Relaxed structures from a DFT study of XeF2 adsorbed on θ-TaN(0001), with a full layer of NH in the places of the next N

They can include metastable forms and reference structures, such as a clean host or a free molecule. Learned potentials proposed many of the starting structures, and made any amorphous part.

A slab (F2H12N48Ta48Xe), relaxed in r2SCAN+rVV10 with the first 36 atoms held:
111
Lattice="10.1499 0 0 -5.0749 8.79 0 0 0 32" pbc="T T F"
Ta 0 0 5
Ta 5.075 0 5
Ta 2.537 1.465 5
Ta 7.612 1.465 5
Ta 0 2.93 5
Ta 5.075 2.93 5
Ta -2.537 4.395 5
Ta 2.537 4.395 5
Ta 0 5.86 5
Ta 5.075 5.86 5
Ta -2.537 7.325 5
Ta 2.537 7.325 5
N 3.383 0 6.44
N 8.458 0 6.44
N 0.846 1.465 6.44
N 5.921 1.465 6.44
N -1.692 2.93 6.44
N 3.383 2.93 6.44
N 0.846 4.395 6.44
N 5.921 4.395 6.44
N -1.692 5.86 6.44
N 3.383 5.86 6.44
N -4.229 7.325 6.44
N 0.846 7.325 6.44
Ta 0 0 7.88
Ta 5.075 0 7.88
Ta 2.537 1.465 7.88
Ta 7.612 1.465 7.88
Ta 0 2.93 7.88
Ta 5.075 2.93 7.88
Ta -2.537 4.395 7.88
Ta 2.537 4.395 7.88
Ta 0 5.86 7.88
Ta 5.075 5.86 7.88
Ta -2.537 7.325 7.88
Ta 2.537 7.325 7.88
N 8.456 0 9.313
N 0.844 1.466 9.313
N 5.922 1.463 9.313
N -1.692 2.929 9.314
N 3.383 2.93 9.311
N 0.844 4.395 9.313
N 5.922 4.394 9.313
N -1.691 5.858 9.313
N 3.382 5.861 9.313
N -4.23 7.324 9.311
N 0.845 7.324 9.313
N -1.691 8.789 9.313
Ta 0 0 10.766
Ta 5.074 0 10.772
Ta 2.537 1.463 10.764
Ta 7.612 1.465 10.772
Ta 0.001 2.929 10.771
Ta 5.076 2.929 10.766
Ta 2.538 4.396 10.766
Ta 7.611 4.395 10.772
Ta 0 5.86 10.772
Ta 5.074 5.858 10.765
Ta -2.537 7.323 10.766
Ta 2.539 7.324 10.771
N 3.383 2.926 12.144
N 5.92 7.321 12.145
N 0.85 1.46 12.173
N 5.917 1.466 12.177
N -1.691 2.931 12.183
N 0.851 4.393 12.176
N 5.913 4.394 12.175
N -1.696 5.861 12.177
N 3.388 5.855 12.174
N 0.847 7.326 12.183
N -1.699 8.789 12.174
N 3.389 8.788 12.176
Ta 5.075 0.004 13.64
Ta 7.611 1.466 13.644
Ta 0.005 2.943 13.639
Ta -2.538 4.399 13.642
Ta -0.001 5.861 13.643
Ta 2.543 7.338 13.639
Ta 2.543 1.462 13.651
Ta 5.042 2.917 13.657
Ta 2.553 4.373 13.663
Ta 5.081 5.856 13.654
Ta -2.572 7.311 13.658
Ta -5.061 8.769 13.662
N 3.365 2.928 14.795
N 5.903 7.325 14.798
N 8.437 0.011 14.864
N 5.935 1.45 14.866
N 0.823 1.49 14.857
N -1.689 2.927 14.874
N 0.826 4.405 14.866
N 5.937 4.381 14.864
N -1.676 5.845 14.864
N 3.36 5.886 14.859
N 0.847 7.322 14.874
N -1.675 8.778 14.856
H 3.359 0.002 15.869
H 0.848 1.498 15.873
H 5.927 1.471 15.878
H -1.667 2.925 15.886
H 0.888 4.362 15.878
H 5.893 4.393 15.877
H -1.68 5.877 15.876
H 3.375 5.896 15.874
H 0.862 7.322 15.886
H 3.43 8.753 15.875
H 5.27 7.34 16.246
H 2.758 2.874 16.254
F 2.314 2.836 17.124
F 4.808 7.351 17.109
Xe -2.051 7.507 18.436

A slab (F2H12N48Ta48Xe), relaxed in r2SCAN+rVV10 with the first 36 atoms held:
111
Lattice="10.1499 0 0 -5.0749 8.79 0 0 0 32" pbc="T T F"
Ta 0 0 5
Ta 5.075 0 5
Ta 2.537 1.465 5
Ta 7.612 1.465 5
Ta 0 2.93 5
Ta 5.075 2.93 5
Ta -2.537 4.395 5
Ta 2.537 4.395 5
Ta 0 5.86 5
Ta 5.075 5.86 5
Ta -2.537 7.325 5
Ta 2.537 7.325 5
N 3.383 0 6.44
N 8.458 0 6.44
N 0.846 1.465 6.44
N 5.921 1.465 6.44
N -1.692 2.93 6.44
N 3.383 2.93 6.44
N 0.846 4.395 6.44
N 5.921 4.395 6.44
N -1.692 5.86 6.44
N 3.383 5.86 6.44
N -4.229 7.325 6.44
N 0.846 7.325 6.44
Ta 0 0 7.88
Ta 5.075 0 7.88
Ta 2.537 1.465 7.88
Ta 7.612 1.465 7.88
Ta 0 2.93 7.88
Ta 5.075 2.93 7.88
Ta -2.537 4.395 7.88
Ta 2.537 4.395 7.88
Ta 0 5.86 7.88
Ta 5.075 5.86 7.88
Ta -2.537 7.325 7.88
Ta 2.537 7.325 7.88
N 3.383 0 9.311
N 0.845 1.464 9.313
N 5.919 1.465 9.314
N -1.692 2.929 9.311
N 3.384 2.93 9.314
N 0.846 4.396 9.314
N 5.919 4.394 9.313
N -1.69 5.859 9.313
N 3.382 5.859 9.313
N 0.846 7.323 9.313
N 5.919 7.324 9.313
N 3.384 8.788 9.313
Ta 0 0.001 10.771
Ta 5.076 0 10.766
Ta 2.537 1.466 10.767
Ta 7.611 1.464 10.764
Ta 0.001 2.93 10.766
Ta 5.076 2.929 10.774
Ta -2.539 4.395 10.766
Ta 2.537 4.394 10.772
Ta -0.002 5.86 10.773
Ta 5.075 5.86 10.771
Ta -2.538 7.324 10.763
Ta 2.537 7.325 10.771
N 3.383 0 12.136
N -1.692 2.929 12.136
N 8.46 0.003 12.177
N 0.847 1.466 12.176
N 5.92 1.462 12.174
N 3.386 2.925 12.181
N 0.841 4.395 12.179
N 5.923 4.39 12.182
N -1.694 5.858 12.173
N 3.382 5.859 12.174
N -4.228 7.327 12.174
N 0.841 7.324 12.182
Ta 0.003 0.003 13.639
Ta 5.08 2.921 13.643
Ta 2.545 4.405 13.642
Ta -0.011 5.859 13.642
Ta 5.058 5.857 13.64
Ta -2.529 7.346 13.65
Ta 2.542 7.314 13.643
Ta 2.557 1.44 13.663
Ta 7.626 1.487 13.656
Ta -0.024 2.936 13.658
Ta 7.628 4.358 13.662
Ta -0.036 8.787 13.66
N 8.462 2.917 14.793
N -1.699 8.779 14.792
N 5.927 1.447 14.862
N 0.844 1.465 14.864
N 3.38 2.95 14.869
N 0.866 4.402 14.867
N 5.903 4.407 14.869
N -1.708 5.857 14.859
N 3.382 5.859 14.868
N 0.861 7.312 14.87
N 5.906 7.308 14.858
N 3.382 8.768 14.862
H 8.463 0.051 15.874
H 5.979 1.393 15.873
H 0.817 1.497 15.879
H 3.354 2.924 15.881
H 0.843 4.367 15.88
H 5.937 4.428 15.882
H -1.777 5.919 15.87
H 3.39 5.872 15.88
H -4.163 7.318 15.869
H 0.85 7.338 15.884
H 8.695 2.39 16.254
H -1.983 8.299 16.265
F 8.868 1.994 17.132
F -2.189 7.935 17.149
Xe 4.394 7.398 18.395

A slab (F2H12N48Ta48Xe), relaxed in r2SCAN+rVV10 with the first 36 atoms held:
111
Lattice="10.1499 0 0 -5.0749 8.79 0 0 0 32" pbc="T T F"
Ta 0 0 5
Ta 5.075 0 5
Ta 2.537 1.465 5
Ta 7.612 1.465 5
Ta 0 2.93 5
Ta 5.075 2.93 5
Ta -2.537 4.395 5
Ta 2.537 4.395 5
Ta 0 5.86 5
Ta 5.075 5.86 5
Ta -2.537 7.325 5
Ta 2.537 7.325 5
N 3.383 0 6.44
N 8.458 0 6.44
N 0.846 1.465 6.44
N 5.921 1.465 6.44
N -1.692 2.93 6.44
N 3.383 2.93 6.44
N 0.846 4.395 6.44
N 5.921 4.395 6.44
N -1.692 5.86 6.44
N 3.383 5.86 6.44
N -4.229 7.325 6.44
N 0.846 7.325 6.44
Ta 0 0 7.88
Ta 5.075 0 7.88
Ta 2.537 1.465 7.88
Ta 7.612 1.465 7.88
Ta 0 2.93 7.88
Ta 5.075 2.93 7.88
Ta -2.537 4.395 7.88
Ta 2.537 4.395 7.88
Ta 0 5.86 7.88
Ta 5.075 5.86 7.88
Ta -2.537 7.325 7.88
Ta 2.537 7.325 7.88
N 3.385 -0.001 9.313
N 8.456 0 9.313
N 0.844 1.466 9.313
N 5.921 1.463 9.313
N 3.383 2.929 9.311
N 8.458 2.929 9.313
N 0.843 4.395 9.313
N 5.922 4.394 9.313
N -1.69 5.858 9.313
N 3.382 5.861 9.313
N -4.229 7.324 9.311
N 0.845 7.324 9.314
Ta -0.001 0 10.767
Ta 5.074 0.001 10.772
Ta 2.537 1.463 10.765
Ta 7.612 1.465 10.771
Ta 0.001 2.929 10.771
Ta 5.075 2.929 10.767
Ta 2.537 4.395 10.765
Ta 7.61 4.395 10.771
Ta 0 5.86 10.771
Ta 5.073 5.858 10.765
Ta -2.537 7.324 10.765
Ta 2.538 7.325 10.772
N 3.382 2.927 12.145
N 5.919 7.322 12.145
N 3.377 0 12.172
N 0.85 1.458 12.175
N 5.916 1.469 12.178
N -1.691 2.931 12.181
N 0.848 4.392 12.175
N 5.913 4.396 12.176
N -1.695 5.861 12.175
N 3.387 5.855 12.173
N 0.846 7.326 12.184
N 3.389 8.788 12.177
Ta 5.082 0.009 13.643
Ta 7.612 1.466 13.641
Ta 0.005 2.935 13.636
Ta -2.537 4.402 13.639
Ta 0 5.86 13.646
Ta 2.542 7.336 13.641
Ta 2.544 1.461 13.653
Ta 5.039 2.925 13.664
Ta 2.544 4.371 13.656
Ta 5.069 5.863 13.655
Ta -2.561 7.318 13.655
Ta 5.088 8.756 13.664
N 3.368 2.928 14.796
N 5.925 7.314 14.797
N 8.439 0.012 14.863
N 0.828 1.485 14.855
N 5.939 1.456 14.867
N -1.691 2.929 14.87
N 0.823 4.401 14.863
N 5.945 4.388 14.861
N -1.675 5.844 14.863
N 3.358 5.876 14.862
N 0.844 7.323 14.877
N -1.667 8.776 14.862
H 8.478 0.022 15.875
H 0.861 1.512 15.869
H 5.93 1.49 15.879
H -1.675 2.944 15.883
H 0.878 4.353 15.875
H 5.949 4.428 15.876
H 3.364 5.829 15.875
H -1.745 5.873 15.875
H 0.842 7.316 15.889
H -1.716 8.761 15.875
H 2.751 2.932 16.249
H -3.882 6.8 16.248
F 2.296 2.94 17.115
F -3.625 6.424 17.115
Xe -0.257 0.551 18.431

A slab (F2H12N48Ta48Xe), relaxed in r2SCAN+rVV10 with the first 36 atoms held:
111
Lattice="10.1499 0 0 -5.0749 8.79 0 0 0 32" pbc="T T F"
Ta 0 0 5
Ta 5.075 0 5
Ta 2.537 1.465 5
Ta 7.612 1.465 5
Ta 0 2.93 5
Ta 5.075 2.93 5
Ta -2.537 4.395 5
Ta 2.537 4.395 5
Ta 0 5.86 5
Ta 5.075 5.86 5
Ta -2.537 7.325 5
Ta 2.537 7.325 5
N 3.383 0 6.44
N 8.458 0 6.44
N 0.846 1.465 6.44
N 5.921 1.465 6.44
N -1.692 2.93 6.44
N 3.383 2.93 6.44
N 0.846 4.395 6.44
N 5.921 4.395 6.44
N -1.692 5.86 6.44
N 3.383 5.86 6.44
N -4.229 7.325 6.44
N 0.846 7.325 6.44
Ta 0 0 7.88
Ta 5.075 0 7.88
Ta 2.537 1.465 7.88
Ta 7.612 1.465 7.88
Ta 0 2.93 7.88
Ta 5.075 2.93 7.88
Ta -2.537 4.395 7.88
Ta 2.537 4.395 7.88
Ta 0 5.86 7.88
Ta 5.075 5.86 7.88
Ta -2.537 7.325 7.88
Ta 2.537 7.325 7.88
N 3.381 0 9.313
N 8.458 0.001 9.314
N 0.845 1.464 9.313
N 5.922 1.464 9.313
N -1.691 2.928 9.313
N 3.381 2.929 9.313
N 0.846 4.393 9.313
N 5.921 4.395 9.311
N -1.693 5.86 9.313
N 3.382 5.859 9.313
N -4.229 7.326 9.313
N 0.846 7.324 9.311
Ta 5.074 0.001 10.765
Ta 2.538 1.465 10.772
Ta 7.611 1.465 10.773
Ta 0 2.93 10.771
Ta 5.074 2.929 10.765
Ta -2.536 4.394 10.766
Ta 2.538 4.396 10.772
Ta -0.001 5.858 10.765
Ta 5.074 5.861 10.765
Ta -2.537 7.324 10.771
Ta 2.538 7.324 10.767
Ta 5.074 8.789 10.772
N 5.921 4.394 12.137
N 0.846 7.323 12.137
N 8.451 -0.001 12.182
N 0.847 1.462 12.175
N 5.918 1.464 12.172
N 3.385 2.934 12.179
N 8.453 2.929 12.181
N 0.847 4.397 12.177
N -1.692 5.857 12.175
N 3.384 5.861 12.175
N -4.227 7.321 12.177
N -1.691 8.786 12.178
Ta 0.002 0.01 13.643
Ta 2.526 1.465 13.645
Ta 7.601 1.465 13.641
Ta 0.007 2.912 13.639
Ta 2.541 4.401 13.64
Ta -2.533 7.318 13.637
Ta 5.088 2.958 13.658
Ta 7.579 4.39 13.663
Ta 5.091 5.842 13.656
Ta 0.018 5.873 13.657
Ta 2.498 7.326 13.663
Ta 0.012 8.765 13.656
N 5.914 4.399 14.794
N 0.83 7.323 14.793
N 3.363 0.007 14.865
N 8.475 0.008 14.869
N 0.846 1.462 14.871
N 5.902 1.463 14.861
N -1.672 2.917 14.863
N 3.366 2.92 14.868
N 0.841 4.369 14.865
N -1.689 5.857 14.858
N 3.387 5.865 14.86
N -4.23 7.346 14.865
H 0.854 1.462 15.883
H 5.827 1.457 15.872
H -1.679 2.957 15.875
H 3.42 2.954 15.881
H 0.818 4.407 15.879
H -1.637 5.867 15.872
H 3.453 5.861 15.873
H 5.912 7.308 15.878
H -1.652 8.757 15.878
H 3.389 8.77 15.882
H 5.327 4.432 16.254
H 0.239 7.345 16.251
F 4.886 4.461 17.127
F -0.203 7.363 17.123
Xe -1.847 4.329 18.448

A slab (F2H12N48Ta48Xe), relaxed in r2SCAN+rVV10 with the first 36 atoms held:
111
Lattice="10.1499 0 0 -5.0749 8.79 0 0 0 32" pbc="T T F"
Ta 0 0 5
Ta 5.075 0 5
Ta 2.537 1.465 5
Ta 7.612 1.465 5
Ta 0 2.93 5
Ta 5.075 2.93 5
Ta -2.537 4.395 5
Ta 2.537 4.395 5
Ta 0 5.86 5
Ta 5.075 5.86 5
Ta -2.537 7.325 5
Ta 2.537 7.325 5
N 3.383 0 6.44
N 8.458 0 6.44
N 0.846 1.465 6.44
N 5.921 1.465 6.44
N -1.692 2.93 6.44
N 3.383 2.93 6.44
N 0.846 4.395 6.44
N 5.921 4.395 6.44
N -1.692 5.86 6.44
N 3.383 5.86 6.44
N -4.229 7.325 6.44
N 0.846 7.325 6.44
Ta 0 0 7.88
Ta 5.075 0 7.88
Ta 2.537 1.465 7.88
Ta 7.612 1.465 7.88
Ta 0 2.93 7.88
Ta 5.075 2.93 7.88
Ta -2.537 4.395 7.88
Ta 2.537 4.395 7.88
Ta 0 5.86 7.88
Ta 5.075 5.86 7.88
Ta -2.537 7.325 7.88
Ta 2.537 7.325 7.88
N 0.846 1.463 9.314
N 5.92 1.464 9.311
N -1.691 2.93 9.311
N 3.381 2.929 9.313
N 0.847 4.395 9.313
N 5.919 4.397 9.313
N -1.691 5.861 9.313
N 3.382 5.86 9.314
N -4.23 7.325 9.313
N 0.846 7.323 9.314
N -1.693 8.789 9.313
N 3.384 8.787 9.314
Ta 5.076 -0.001 10.765
Ta 10.148 0.001 10.773
Ta 2.539 1.464 10.771
Ta 7.612 1.464 10.763
Ta -0.001 2.927 10.766
Ta 5.076 2.93 10.765
Ta 2.538 4.394 10.772
Ta 7.61 4.393 10.764
Ta 0 5.858 10.77
Ta 5.074 5.861 10.771
Ta -2.538 7.324 10.771
Ta 2.537 7.327 10.773
N 5.927 1.472 12.137
N 8.447 2.926 12.137
N 8.452 0.008 12.185
N 0.847 1.466 12.177
N 3.392 2.926 12.182
N 0.845 4.388 12.176
N 5.923 4.389 12.17
N -1.694 5.849 12.18
N 3.378 5.862 12.18
N -4.23 7.329 12.179
N 0.843 7.325 12.176
N -1.687 8.786 12.174
Ta -0.001 0.002 13.642
Ta 2.558 1.453 13.638
Ta 2.542 4.394 13.645
Ta 7.601 4.37 13.649
Ta -0.002 5.839 13.637
Ta 5.057 5.883 13.64
Ta -2.545 7.317 13.642
Ta 2.533 7.325 13.643
Ta 7.594 1.504 13.694
Ta -0.004 2.919 13.661
Ta 5.105 2.925 13.655
Ta 0.009 8.788 13.657
N 5.877 1.432 14.783
N -1.645 2.952 14.785
N 0.876 1.45 14.867
N 3.365 2.927 14.869
N 0.863 4.403 14.863
N 5.896 4.438 14.856
N -1.681 5.871 14.863
N 3.38 5.862 14.874
N -4.231 7.327 14.87
N 0.839 7.293 14.867
N -1.709 8.774 14.858
N 3.397 8.76 14.868
H 3.436 0.021 15.87
H 8.444 0.021 15.88
H 0.881 1.511 15.879
H 3.413 2.887 15.882
H 0.789 4.376 15.875
H 5.917 4.425 15.87
H -1.664 5.802 15.875
H 3.373 5.858 15.886
H -4.205 7.33 15.882
H 0.78 7.325 15.878
H 5.314 1.318 16.267
H -1.339 3.462 16.263
F 4.872 1.236 17.132
F -1.1 3.861 17.121
Xe -2.395 7.261 18.413

A slab (F2H12N48Ta48Xe), relaxed in r2SCAN+rVV10 with the first 36 atoms held:
111
Lattice="10.1499 0 0 -5.0749 8.79 0 0 0 32" pbc="T T F"
Ta 0 0 5
Ta 5.075 0 5
Ta 2.537 1.465 5
Ta 7.612 1.465 5
Ta 0 2.93 5
Ta 5.075 2.93 5
Ta -2.537 4.395 5
Ta 2.537 4.395 5
Ta 0 5.86 5
Ta 5.075 5.86 5
Ta -2.537 7.325 5
Ta 2.537 7.325 5
N 3.383 0 6.44
N 8.458 0 6.44
N 0.846 1.465 6.44
N 5.921 1.465 6.44
N -1.692 2.93 6.44
N 3.383 2.93 6.44
N 0.846 4.395 6.44
N 5.921 4.395 6.44
N -1.692 5.86 6.44
N 3.383 5.86 6.44
N -4.229 7.325 6.44
N 0.846 7.325 6.44
Ta 0 0 7.88
Ta 5.075 0 7.88
Ta 2.537 1.465 7.88
Ta 7.612 1.465 7.88
Ta 0 2.93 7.88
Ta 5.075 2.93 7.88
Ta -2.537 4.395 7.88
Ta 2.537 4.395 7.88
Ta 0 5.86 7.88
Ta 5.075 5.86 7.88
Ta -2.537 7.325 7.88
Ta 2.537 7.325 7.88
N 8.456 -0.001 9.313
N 0.845 1.464 9.311
N 5.921 1.463 9.314
N 3.382 2.93 9.313
N 8.457 2.928 9.313
N 0.846 4.396 9.313
N 5.92 4.394 9.311
N -1.691 5.861 9.313
N 3.381 5.86 9.313
N -4.228 7.324 9.314
N 0.845 7.324 9.314
N -1.691 8.788 9.313
Ta 5.075 0 10.772
Ta 2.538 1.464 10.765
Ta 7.613 1.465 10.772
Ta -0.001 2.93 10.765
Ta 5.074 2.928 10.766
Ta -2.537 4.395 10.764
Ta 2.538 4.394 10.771
Ta -0.001 5.859 10.771
Ta 5.074 5.861 10.766
Ta -2.539 7.325 10.772
Ta 2.538 7.325 10.772
Ta 5.074 8.788 10.767
N 0.844 1.462 12.137
N 5.918 4.394 12.137
N 8.461 0.004 12.18
N 5.923 1.468 12.18
N -1.692 2.931 12.172
N 3.383 2.927 12.173
N 0.849 4.39 12.178
N -1.697 5.861 12.177
N 3.385 5.856 12.18
N 0.845 7.322 12.175
N 5.918 7.324 12.178
N -1.695 8.788 12.178
Ta 7.615 1.472 13.64
Ta 2.544 4.385 13.637
Ta 0.007 5.866 13.643
Ta -2.547 7.326 13.64
Ta 2.525 7.326 13.642
Ta 0.013 8.774 13.644
Ta 0.014 0.031 13.662
Ta 2.511 1.452 13.655
Ta 0.01 2.905 13.659
Ta 5.087 2.951 13.663
Ta 7.58 4.404 13.654
Ta 5.087 5.831 13.66
N 0.852 1.473 14.793
N 5.92 4.388 14.793
N 5.92 1.444 14.87
N -1.69 2.942 14.857
N 3.38 2.917 14.859
N 0.849 4.412 14.863
N -1.674 5.867 14.861
N 3.361 5.867 14.866
N 0.847 7.32 14.872
N 5.91 7.323 14.864
N -1.67 8.779 14.867
N 3.364 8.778 14.867
H 3.391 0.04 15.88
H 5.917 1.51 15.882
H 3.353 2.87 15.874
H -1.705 3.008 15.871
H 0.856 4.345 15.875
H -1.684 5.822 15.874
H 3.377 5.854 15.879
H 0.836 7.305 15.885
H 5.866 7.318 15.876
H 3.385 8.786 15.88
H 1.154 1.973 16.253
H 6.282 3.936 16.262
F 1.387 2.341 17.129
F 6.558 3.608 17.139
Xe -0.374 5.288 18.453

A slab (F2H12N48Ta48Xe), relaxed in r2SCAN+rVV10 with the first 36 atoms held:
111
Lattice="10.1499 0 0 -5.0749 8.79 0 0 0 32" pbc="T T F"
Ta 0 0 5
Ta 5.075 0 5
Ta 2.537 1.465 5
Ta 7.612 1.465 5
Ta 0 2.93 5
Ta 5.075 2.93 5
Ta -2.537 4.395 5
Ta 2.537 4.395 5
Ta 0 5.86 5
Ta 5.075 5.86 5
Ta -2.537 7.325 5
Ta 2.537 7.325 5
N 3.383 0 6.44
N 8.458 0 6.44
N 0.846 1.465 6.44
N 5.921 1.465 6.44
N -1.692 2.93 6.44
N 3.383 2.93 6.44
N 0.846 4.395 6.44
N 5.921 4.395 6.44
N -1.692 5.86 6.44
N 3.383 5.86 6.44
N -4.229 7.325 6.44
N 0.846 7.325 6.44
Ta 0 0 7.88
Ta 5.075 0 7.88
Ta 2.537 1.465 7.88
Ta 7.612 1.465 7.88
Ta 0 2.93 7.88
Ta 5.075 2.93 7.88
Ta -2.537 4.395 7.88
Ta 2.537 4.395 7.88
Ta 0 5.86 7.88
Ta 5.075 5.86 7.88
Ta -2.537 7.325 7.88
Ta 2.537 7.325 7.88
N 3.384 0.001 9.313
N 8.457 0 9.313
N 0.845 1.465 9.313
N 5.921 1.463 9.314
N -1.691 2.927 9.313
N 3.382 2.929 9.313
N 0.847 4.393 9.314
N 5.92 4.394 9.311
N -1.691 5.86 9.311
N 3.381 5.859 9.313
N -4.231 7.327 9.313
N 0.846 7.325 9.313
Ta -0.001 0.001 10.771
Ta 2.537 1.464 10.771
Ta 7.611 1.467 10.772
Ta -0.002 2.932 10.772
Ta 5.076 2.929 10.765
Ta -2.538 4.394 10.763
Ta 2.539 4.394 10.771
Ta -0.001 5.857 10.766
Ta 5.076 5.86 10.765
Ta -2.54 7.324 10.764
Ta 2.537 7.324 10.772
Ta 0 8.788 10.771
N 5.927 4.402 12.138
N -1.703 5.856 12.138
N 8.453 0.002 12.179
N 0.845 1.469 12.179
N 5.917 1.465 12.176
N 3.389 2.926 12.176
N 8.452 2.938 12.182
N 0.847 4.397 12.176
N 3.392 5.856 12.181
N 0.844 7.318 12.176
N 5.923 7.319 12.17
N -1.694 8.779 12.181
Ta 10.133 0.024 13.641
Ta 2.53 1.458 13.644
Ta 7.606 1.465 13.639
Ta 0 2.934 13.639
Ta 2.558 4.384 13.639
Ta 2.541 7.325 13.644
Ta -0.003 8.769 13.638
Ta 5.084 2.928 13.66
Ta -2.557 4.432 13.694
Ta -0.006 5.85 13.66
Ta 5.104 5.856 13.654
Ta -2.549 7.301 13.651
N 5.875 4.365 14.785
N -1.648 5.881 14.787
N 3.392 0.013 14.867
N 8.455 0.003 14.872
N 5.915 1.432 14.867
N 0.843 1.468 14.872
N 3.365 2.916 14.864
N 8.474 2.897 14.857
N 0.875 4.381 14.866
N 3.363 5.86 14.867
N 0.863 7.333 14.863
N 5.895 7.368 14.857
H 8.445 0.003 15.884
H 0.857 1.475 15.884
H 5.87 1.46 15.879
H 8.45 2.939 15.87
H 3.426 2.958 15.876
H 0.876 4.439 15.878
H 3.417 5.817 15.879
H 0.793 7.306 15.875
H -4.242 7.35 15.871
H -1.663 8.734 15.88
H 5.274 4.356 16.259
H -1.337 6.398 16.259
F 4.805 4.352 17.115
F -1.097 6.801 17.115
Xe -2.124 3.682 18.53

A slab (F2H12N48Ta48Xe), relaxed in r2SCAN+rVV10 with the first 36 atoms held:
111
Lattice="10.1499 0 0 -5.0749 8.79 0 0 0 32" pbc="T T F"
Ta 0 0 5
Ta 5.075 0 5
Ta 2.537 1.465 5
Ta 7.612 1.465 5
Ta 0 2.93 5
Ta 5.075 2.93 5
Ta -2.537 4.395 5
Ta 2.537 4.395 5
Ta 0 5.86 5
Ta 5.075 5.86 5
Ta -2.537 7.325 5
Ta 2.537 7.325 5
N 3.383 0 6.44
N 8.458 0 6.44
N 0.846 1.465 6.44
N 5.921 1.465 6.44
N -1.692 2.93 6.44
N 3.383 2.93 6.44
N 0.846 4.395 6.44
N 5.921 4.395 6.44
N -1.692 5.86 6.44
N 3.383 5.86 6.44
N -4.229 7.325 6.44
N 0.846 7.325 6.44
Ta 0 0 7.88
Ta 5.075 0 7.88
Ta 2.537 1.465 7.88
Ta 7.612 1.465 7.88
Ta 0 2.93 7.88
Ta 5.075 2.93 7.88
Ta -2.537 4.395 7.88
Ta 2.537 4.395 7.88
Ta 0 5.86 7.88
Ta 5.075 5.86 7.88
Ta -2.537 7.325 7.88
Ta 2.537 7.325 7.88
N 0.847 1.464 9.311
N 5.919 1.464 9.313
N 3.384 2.931 9.315
N 8.457 2.93 9.311
N 0.847 4.396 9.314
N 5.919 4.395 9.313
N -1.691 5.861 9.314
N 3.383 5.858 9.314
N -4.229 7.323 9.313
N 0.844 7.324 9.313
N -1.691 8.789 9.313
N 3.381 8.787 9.314
Ta 5.075 0.001 10.772
Ta 10.148 0 10.765
Ta 2.537 1.466 10.766
Ta 7.613 1.463 10.766
Ta -0.001 2.928 10.762
Ta 5.076 2.93 10.772
Ta -2.537 4.395 10.764
Ta 2.536 4.392 10.773
Ta -0.001 5.857 10.772
Ta 5.075 5.86 10.771
Ta -2.538 7.326 10.771
Ta 2.537 7.324 10.771
N 0.835 1.466 12.137
N 8.463 2.919 12.136
N 3.382 0.004 12.175
N 8.46 0.005 12.171
N 5.931 1.468 12.184
N 3.384 2.928 12.178
N 0.839 4.384 12.183
N 5.924 4.397 12.173
N -1.693 5.859 12.174
N 3.381 5.855 12.18
N -4.232 7.334 12.182
N 0.841 7.322 12.179
Ta 5.095 2.936 13.644
Ta -2.532 4.392 13.65
Ta 2.536 4.391 13.643
Ta -0.003 5.858 13.64
Ta 5.067 5.862 13.643
Ta -2.542 7.34 13.64
Ta 2.52 7.298 13.639
Ta 0.003 8.788 13.642
Ta -0.015 0.025 13.656
Ta 2.538 1.476 13.657
Ta 7.644 1.471 13.659
Ta -0.013 2.889 13.69
N 0.897 1.434 14.782
N 8.423 2.967 14.78
N 5.905 1.465 14.873
N 3.412 2.94 14.869
N 0.856 4.421 14.87
N 5.906 4.411 14.862
N -1.698 5.884 14.858
N 3.381 5.858 14.872
N -4.219 7.308 14.869
N 0.843 7.323 14.868
N 3.357 8.744 14.859
N -1.674 8.777 14.86
H 3.332 0.014 15.872
H 5.936 1.474 15.886
H 3.402 2.884 15.881
H 0.812 4.38 15.882
H 5.999 4.414 15.873
H -1.752 5.817 15.869
H 3.393 5.863 15.884
H 0.828 7.323 15.88
H -4.198 7.376 15.881
H 3.376 8.751 15.873
H 1.23 0.965 16.26
H -1.994 3.464 16.269
F 1.493 0.591 17.123
F 7.935 3.834 17.145
Xe -0.917 7.198 18.395
